{"compound": "TiN(111), with a full layer of O in the places of the next N, and H on one O in three, carrying the product of O-H* + CoCp(CO)2 → O-Co(CO)2* + CpH", "system": "H2 adsorbed, cell footprint 0.93 nm²", "method": "r2SCAN+rVV10", "remark": "includes a rearrangement of the surface; the precursor's own reaction is doubtful", "nearest-neighbor distance from the molecule's H to surface Co [Å]": 1.72, "maximum H-H bond elongation in the molecule upon adsorption [%]": 9, "Bader net charge of the adsorbate [e]": -0.01}